Task: estimate the DFT (r2SCAN) result for D019 MoRh3 (space group P63/mmc).
Answer: highest phonon energy 32 meV

Task: estimate the DFT (r2SCAN) result for Ta6RhIr (space group Pm-3).
Answer: highest phonon energy 34 meV

Task: estimate the PBEsol+SOC result for La3NiPt2In3 (space group P-62m).
Answer: highest phonon energy 24 meV

Task: estimate the DFT (r2SCAN) result for D03 TaW3.
Answer: highest phonon energy 27 meV

Q: What does DFT (r2SCAN) give for ThRh (space group Cmcm)?
A: The highest phonon energy is 19 meV.

Q: What does PBEsol on HSE06 bands give for CB electrons in ordered Ga0.875Al0.125As (space group F-43m)?
A: The highest phonon energy is 45 meV.

Q: What does PBEsol on HSE06 bands give for CB electrons in ordered Ga0.25Al0.75P (space group P-43m)?
A: The highest phonon energy is 60 meV.

Q: What does PBEsol on HSE06 bands give for holes in wakefieldite (yttrium orthovanadate) (remark: At their thermal speed the carriers would travel less than 0.5 nm between collisions, so transport in bands, which the calculation assumes, doesn't hold)?
A: The highest phonon energy is 120 meV.

Task: estimate the DFT (r2SCAN) result for YCu4Al (space group Cmmm).
Answer: highest phonon energy 45 meV

Task: estimate the DFT (r2SCAN) result for Ti6Ge5 (space group Ibam).
Answer: highest phonon energy 47 meV

Task: estimate the DFT (r2SCAN) result for YPdSn (space group P-62m).
Answer: highest phonon energy 24 meV

Q: What does PBEsol+SOC give for BaPtSi (space group P213)?
A: The highest phonon energy is 46 meV.

Task: estimate the DFT (r2SCAN) result for Y2Rh3Ga (space group R-3m).
Answer: highest phonon energy 35 meV

Q: What does PBEsol+SOC give for V6SnSb (space group Pm-3)?
A: The highest phonon energy is 34 meV.

Q: What does DFT (r2SCAN) give for Y5S7 (space group C2/m)?
A: The highest phonon energy is 43 meV.

Q: What does PBEsol+SOC give for TaMoN (space group P4/nmm)?
A: The highest phonon energy is 77 meV.

Task: estimate the DFT (r2SCAN) result for Heusler Ni2ZrIn (space group Fm-3m).
Answer: highest phonon energy 26 meV

Task: estimate the PBEsol+SOC result for CaIrSn2 (space group Cmcm).
Answer: highest phonon energy 26 meV

Q: What does DFT (r2SCAN) give for titanium diarsenide (space group Pnnm)?
A: The highest phonon energy is 38 meV.

Q: What does DFT (r2SCAN) give for Sc5Ru4Pd (space group P4/mmm)?
A: The highest phonon energy is 40 meV.

Task: estimate the DFT (r2SCAN) result for BaAl2Ge2 (space group I4/mmm).
Answer: highest phonon energy 44 meV

Task: estimate the DFT (r2SCAN) result for rock-salt hafnium carbide.
Answer: highest phonon energy 88 meV

Task: estimate the DFT (r2SCAN) result for ordered Sr0.5Ca0.5NiIn2 (space group Amm2).
Answer: highest phonon energy 24 meV

Q: What does DFT (r2SCAN) give for Ni2TaAl (space group Fm-3m)?
A: The highest phonon energy is 40 meV.

Q: What does DFT (r2SCAN) give for NbVP (space group Pnma)?
A: The highest phonon energy is 56 meV.

Task: estimate the DFT (r2SCAN) result for La5Ru3Al2 (space group I213).
Answer: highest phonon energy 34 meV

Task: estimate the DFT (r2SCAN) result for iridium (space group P63/mmc).
Answer: highest phonon energy 25 meV

Q: What does DFT (r2SCAN) give for CaGe (space group Cmcm)?
A: The highest phonon energy is 28 meV.

Q: What does DFT (r2SCAN) give for HfB12 (space group Fm-3m)?
A: The highest phonon energy is 140 meV.

Task: estimate the PBEsol on HSE06 bands+SOC result for holes in ordered ZnSe0.75S0.25 (space group P-43m).
Answer: highest phonon energy 37 meV

Task: estimate the DFT (r2SCAN) result for Ca2SnGe2 (space group P4/mbm).
Answer: highest phonon energy 29 meV

Task: estimate the DFT (r2SCAN) result for ErIr3B2 (space group P6/mmm).
Answer: highest phonon energy 91 meV